DFT results

Crystal  Space group  System  Method  Remark  Atomic spin population (Voronoi partitioning) [electrons]
HfO2  Pca21  Ta on Hf's site next to Y on Hf's site, charge -1, spin 1/2, about C1 symmetry, nucleus: Hf with 7 O at 2.04 to 2.23 Å, 3.45 Å from the atom with the most spin  DD-PBE0 on HSE06 geometries  the electron may be partly the host's own  0.006